First-principles data

[rev-vdW-DF2] α-cristobalite SiO2(101) with 4.9 single silanols per nm², band of the O-H stretch of weakly hydrogen-bonded OH bonded to Si (the lower in wavenumber of 2 such; one mode per cell) at the reacting site before the step O-H* + SiH3(NiPr2) → O-SiH3* + HNiPr2, 1.6 nm² cell: mean bond length ⟨r⟩ of the stretching bonds = 0.981 Å
[RPBE on r2SCAN geometries] IrAl [Pm-3m], Hf diffusing by the vacancy mechanism, substitutional on the Al site, paired with V_Al (remark: not checked against measurements; activation energies built on it missed their lab check): activation energy for migration in three dimensions = 3.19 eV, maximum saddle-point energy of the dopant-moving jumps, with the lowest dopant–vacancy pair as zero = 3.19 eV
[TASK] interstitial H near the HfO2/Si(001) interface, d = 0.6 Å into a-HfO2 from the lower Si(001) interface (#2), bound to 1 O (q = +1) and to 1 Si (q = -1) (remark: one site in one model; one charge is only metastable; the same calculation in HSE06 missed its lab check): (+1/0) charge transition level above the Si VBM = 1.17 eV, (0/-1) charge transition level above the Si VBM = -0.26 eV
[HSE06 ΔSCF on r2SCAN+rVV10 geometries] fluorinated wurtzite ZnO(10-10), with 11.9 F per nm², Si atom (bonded to 3 C and Cl) of intact adsorbed SiMe3Cl, coverage 0.75 per nm² (remark: its lab check passed, but had no case like this; the surface is metastable, as it has a lower form; at best metastable, as a reacted form is lower; a bond of the surface opens): Si 2p3/2 core-level binding energy (CLBE, from the surface's pre-adsorption vacuum level, aligned to one measured peak) = 107.97 eV
[DD-PBE0 on HSE06 geometries] HfZrO4 [Pc], La on Hf's site next to Mg on Hf's site, polar orthorhombic phase, Hf and Zr in alternate (001) planes, charge 0, spin 1/2, about C1 symmetry, nucleus: O with 2 Zr at 2.03 to 2.04 Å and 1 La at 2.36 Å, 2.61 Å from the atom with the most spin (remark: a lower, rearranged state exists): isotropic ¹⁷O hyperfine constant A_iso = -5.83 MHz, ¹⁷O anisotropic HFCC A_aniso (A∥ = A_iso + 2A_aniso) = -5.48 MHz, ¹⁷O quadrupole coupling constant = 0.97 MHz, net spin within the atom's Voronoi cell = 0.031 electrons
[rev-vdW-DF2] reaction Al(EtCp)I* → Al(EtCp)* + I* on Al-terminated Ni2Al3(10-11): dTS(Al-I), breaking bond = 3.05 Å, transition-state imaginary-mode wavenumber with immobile slab atoms, sign dropped = 7 cm^-1, net adsorbate charge at the transition state from Bader analysis = -1.79 e, ZPE correction to Ea,fwd = 0.00 eV
[RPBE on rescaled r2SCAN geometries] wolfram [Pm-3n], interstitial Cl atom, p(Cl2) = 1 bar, compound formation neglected (remark: not checked against measurements): log10 of the equilibrium concentration of dissolved Cl in atoms per host atom at 100 °C = -92.6, log10 of the equilibrium concentration of dissolved Cl in atoms per host atom at 400 °C = -53.7, log10 of the equilibrium concentration of dissolved Cl in atoms per host atom at 800 °C = -35.6
[HSE06] rutile tin(IV) oxide [P4_2/mnm], Zn substituting for Sn, N↑ − N↓ equivalent to 1 μB at q = -1 and 0 μB at q = -2 (remark: the carrier changes its orbital on the way; such barriers missed their lab check, and real ones can be far lower): classical electron-capture energy barrier from the crossing of the configuration-coordinate curves, initial charge -1 = 0.02 eV, Marcus barrier height for electron trapping at the defect with charge -1 = 0.08 eV, ΔEb for h⁺ capture (Marcus), initial charge state -2 = 0.01 eV
[r²SCAN] an extra Rh atom in silicon-rich hydrogenated amorphous silicon nitride (SiN:H) with 13% H, charge +3, mean over cells' lowest sites (remark: this method missed its lab check; the glass is a bond-switching model): d_min(Rh–X), X = any neighbouring atom = 1.81 Å
[r2SCAN+rVV10] zero-bias junction of w-Al0.67Sc0.33N(0001) with Ti-terminated TiN(111) on both sides, 8 cation planes thick, ordered alloy with zigzag chains of the rarer cation, rock-salt TiN strained to fit the film, abrupt single-domain model, polarized from bottom to top, with one added H atom in the layer of cation plane 6 from the bottom, one per 55 Å², neutral cell, planes counted from the interface that the polarization points away from (remark: not checked against measurements; the electrode is strained by up to 5.6%): average Bader charge of the cations in cation plane 7 = 2.22 e, average Bader charge of the cations in cation plane 8 = 1.69 e
[r2SCAN+rVV10] initially bare tetragonal SrTiO3(001), TiO2-ended, after replacing 7.4 O per nm² by S, reaction O(surface) + 1/2 S2(g) → S(surface) + 1/2 O2(g), lateral cell area of 1.21 nm² (remark: not checked against measurements; a rebuilt layer, which a real surface needn't reach): avg. reaction energy, zero to current coverage = 1.83 eV
[DD-PBE0 on HSE06 geometries] β-Ga2O3 [C2/m], Sb on Ga's site, charge +1, spin 1/2, on the Ga site with 6 O at a mean 2.00 Å, about Cs symmetry, nucleus: Ga with 4 O at 1.82 to 1.89 Å, 3.51 Å from the atom with the most spin, mean of 3 alike (remark: this charge is never the stable one): nuclear quadrupole coupling constant (NQCC) of gallium-69 = 21.1 MHz, net spin within the atom's Voronoi cell = 0.004 electrons
[optB88-vdW//rev-vdW-DF2] reaction MoCpN(CO)* → MoCpN* + CO* on Mo(110) precovered with 10.7 O per nm², simulation cell of 1.12 nm² in the surface plane (remark: the same calculation in rev-vdW-DF2 missed its lab check on clean surfaces' barriers; the layer rearranges into a higher form than its reference, and a lower one may exist; the layer has a lower arrangement that the search missed; the barrier may be far too high, as the path may not begin at the reactant's lowest pose): Ea from the adsorbed reactant = 1.34 eV
[TASK] interstitial C near the interface of SiO2 on 4H-SiC(11-20), 0.7 Å into the amorphous SiO2 from interface 2, bonded to 1 C + 1 O at charge +2, bonded to 1 O + 2 Si at charge -2 (remark: one site in one model; one charge is only metastable; includes a wider rearrangement of the stack; the same calculation in HSE06 missed its lab check): thermodynamic transition level ε(0/-1) relative to the 4H-SiC valence band maximum = 3.18 eV
[rev-vdW-DF2] decomposition of surface-bound Ir(CH2CHCH2)3 to surface-bound Ir(CH2CHCH2)2(CH2CCH2) and H on Ir(111) with 5.6 coadsorbed CO per nm², simulation cell of 1.61 nm² in the surface plane (remark: this method missed its lab check on clean surfaces' barriers; the barrier may be too low, as DFT didn't follow the whole path; any barrier to entering the layer is left out): apparent activation energy relative to the gas-phase reactant = -0.62 eV
[PBE0-D3(BJ)/SMD//B3LYP-D4] Si–Si backbond rupture by NH2O⁻ in an aqueous medium at a Si(111) site modeled as a Si(OH)-Si corner of a Si10 cage with H termination, 3 additional explicit H₂O, etchant at 1 mol L⁻¹, associative reaction path (remark: this method missed its lab check): effective activation Gibbs energy at 25 °C (maximum rise above the lowest preceding minimum, reactants included) = 53.2 kJ mol⁻¹, decadic logarithm of the Eyring–Polanyi rate per bond in s⁻¹ at 25 °C with etchant at 1 mol dm⁻³ = 3.5
[r2SCAN+rVV10] porous organosilicate glass (SiCOH) with a CH3:Si ratio of 2:3 (Si27C18O45H54 model), reaction Si-CH3 + HBr → Si-Br + CH4 of one molecule with one Si-CH3 bond, at one 1.84 Å bond picked for a low product, with the attacked Si bonded to 3 O and 1 C, and the leaving C to 3 H and 1 Si at angles of 110°, 111° and 111° to the bond, in the product (remark: the glass is a bond-switching model): atoms-in-molecules (AIM) charge on the Si undergoing attack = 3.15 e, Bader charge on the Br atom of the molecule = -0.73 e
[rev-vdW-DF2] the reaction SiH3CH3* → SiH2CH3* + H* on Si-terminated NiSi2(111) precovered with 5.2 CH3 per nm², 1.15 nm² cell: dTS(Si-H), breaking bond = 1.78 Å, transition-state imaginary-mode wavenumber with immobile slab atoms, sign dropped = 679 cm^-1, net adsorbate charge at the transition state from Bader analysis = -0.22 e, ZPE correction to Ea,fwd = -0.08 eV
[r²SCAN] aluminium arsenide, Si-Si pair (Si_Al–Si_Al), charge 0, atom: Si with 4 As at 2.34 to 2.41 Å, part of the defect: net Bader charge on Si in the ground state = 1.20 e
[HSE06] rutile (titanium(IV) oxide), Ga-Ga pair (Ga_Ti–Ga_Ti), charge -1, spin 1/2, about C2 symmetry, nucleus: Ti with 6 O at 1.92 to 2.01 Å, 4.53 Å from the atom with the most spin, mean of 2 alike (remark: this charge is never the stable one): ⁴⁷Ti isotropic hyperfine coupling constant = -0.31 MHz, A_dip(⁴⁷Ti) (A∥ = A_iso + 2A_dip) = -0.11 MHz, quadrupole coupling constant eQV_zz/h for titanium-47 = -20.6 MHz, asymmetry parameter of the electric-field-gradient (EFG) tensor = 0.50, net spin within the atom's Voronoi cell = 0.000 electrons
[r²SCAN] HfO2 [Pca21], interstitial H next to interstitial O, charge -1, at a 3-fold site of O, C1 symmetry, local vibrational mode: the 3rd highest of 3, a bend or wag of H across its bond to O: mode kinetic energy fraction on the defect H = 0.87, mode kinetic energy fraction on the defect O = 0.03
[G0W0@ωB97X-D3(BJ)//ωB97X-D3(BJ)] gaseous P(NH2)(OtBu)2, name: aminobis(tert-butoxy)phosphine: EB of occupied level 13 (numbered from the HOMO, degenerate levels grouped) = 15.4 eV, EB of occupied level 14 (numbered from the HOMO, degenerate levels grouped) = 15.7 eV, EB of occupied level 15 (numbered from the HOMO, degenerate levels grouped) = 16.1 eV, EB of occupied level 16 (numbered from the HOMO, degenerate levels grouped) = 16.8 eV, EB of occupied level 17 (numbered from the HOMO, degenerate levels grouped) = 17.5 eV, EB of occupied level 18 (numbered from the HOMO, degenerate levels grouped) = 18.6 eV
[G0W0@ωB97X-D3(BJ)//ωB97X-D3(BJ)] gaseous Zr(OMe)4(OH2), name: aquatetramethoxozirconium (remark: not checked against measurements): EB of occupied level 1 (numbered from the HOMO, degenerate levels grouped) = 9.9 eV, EB of occupied level 2 (numbered from the HOMO, degenerate levels grouped) = 10.2 eV, EB of occupied level 3 (numbered from the HOMO, degenerate levels grouped) = 10.6 eV, EB of occupied level 4 (numbered from the HOMO, degenerate levels grouped) = 10.9 eV, EB of occupied level 5 (numbered from the HOMO, degenerate levels grouped) = 13.2 eV, EB of occupied level 6 (numbered from the HOMO, degenerate levels grouped) = 14.6 eV
[optB86b-vdW on r2SCAN geometries] RuTi [Pm-3m], Si migration by the vacancy mechanism, on Ru's site, paired with a vacancy of Ru, rich limits set by the pure elements or spontaneous vacancies, ignoring other compounds (remark: the same calculation in r2SCAN missed its lab check; a structure wasn't relaxed in its final electronic state; an upper bound; diffusion in real samples may be far faster): activation energy for diffusion including vacancy formation in the ruthenium-rich limit = 6.39 eV, activation energy for diffusion including vacancy formation in the titanium-rich limit = 4.86 eV
[r²SCAN] sapphire (aluminum(III) oxide), C-Ga pair (C_Al–Ga_Al), charge +2, C1 symmetry, local vibrational mode: the 2nd highest of 3: mode kinetic energy fraction on the defect C = 0.75, KE(O)/KE(mode) for O at 1.30 Å from defect C (higher ratio of 2 such atoms) = 0.12, proportion of the vibrational mode's kinetic energy carried by an O neighbour 1.30 Å away from the C of the defect (lesser share of 2 such neighbours) = 0.10, angle between the c axis and the displacement of the defect C atom = 90 degrees
[PBEsol on HSE06 geometries] sinoite (disilicon dinitride oxide), vanadium substituting for Si, 0 charge state, S = 1/2, symmetry close to C1: N↑ − N↓ summed over all N atoms = 0.03 electrons, N↑ − N↓ summed over all O atoms = 0.02 electrons, N↑ − N↓ summed over all Si atoms = 0.05 electrons, N↑ − N↓ summed over all V atoms = 0.91 electrons
[rev-vdW-DF2] reaction Ru(EtCp)(dmpd)* → Ru(EtCp)* + dmpd* on Ru(10-15) precovered with 1.2 (EtCp) per nm², 1.69 nm² cell, dmpd: 2,4-dimethylpentadienyl: dTS(Ru-C), breaking bond = 2.79 Å, transition-state imaginary-mode wavenumber with immobile slab atoms, sign dropped = 64 cm^-1, net adsorbate charge at the transition state from Bader analysis = -0.44 e, ZPE correction to Ea,fwd = 0.01 eV
[r²SCAN] TiSi2 [P6222], cleavage on the (01-12) plane, C40 structure, cut between atomic planes 0.44 Å apart, with 1 Si per cell outermost on one side and 2 Si per cell on the other (remark: not checked against measurements; r2SCAN probably overstates the clean faces' magnetism): work of cleavage into two relaxed (1×1) surfaces = 3.96 J m-2, ideal work of separation W_sep to create two unrelaxed surfaces = 4.59 J m-2, maximum traction under rigid separation = 31.1 GPa, opening displacement at peak traction = 0.6 Å, rigid W_sep per broken bond = 0.59 eV
[LAK ΔSCF on r2SCAN geometries] amorphous In-Ga-Zn oxide (In:Ga:Zn = 1:4:1), O atom (neighbours Ga at 1.85 Å (which has 4 O), Zn at 1.98 Å (4 O), In at 2.11 Å (6 O); 2.54 Å from the defect) at an O vacancy holding one H (charge +1; as H on metal; the missing O was bonded to 2 Ga and 1 Zn; nearest metals Ga at 1.9 Å, Ga at 1.9 Å, Zn at 2.3 Å, Zn at 3.6 Å and Zn at 3.7 Å) (remark: not checked against measurements; a learned potential made the glass; without the cell's charged background, about 0.2 eV higher per unit of positive charge): ΔEB(O 1s) with respect to the pristine-film O average = -0.30 eV
[r²SCAN] m-zirconium(IV) oxide, Fe substituting for Zr, N↑ − N↓ equivalent to 5 μB at q = +1 and 4 μB at q = 0 (remark: the spin is unsure; this method missed its lab check): donor level (+/0) above Ev = 0.06 eV, donor level (+/0) below Ec = 4.09 eV
[RPBE at r2SCAN's lattice] hexagonal La2O3 [P-3m1], Si on La's site next to Sr on La's site, charge -2, C1 symmetry, local vibrational mode: the highest of 2, mainly a stretch of O-Si (remark: its lab check passed, but had no case like this; the structure may be metastable in r2SCAN): harm. freq. = 675 cm^-1
[HSE06] 4H-carborundum, As-Sc pair (As_Si–Sc_Si), 4H polytype, charge +1, spin 1/2, on the hexagonal site of Si and the quasi-cubic site of Si, about Cs symmetry, nucleus: Si with 4 C at 1.87 to 1.89 Å, 4.5 Å from the atom with the most spin, mean of 2 alike (remark: the isotropic part lacks core polarization): isotropic HFCC of ²⁹Si = -6.45 MHz, anisotropic ²⁹Si hyperfine constant b (A∥ = a + 2b) = -2.56 MHz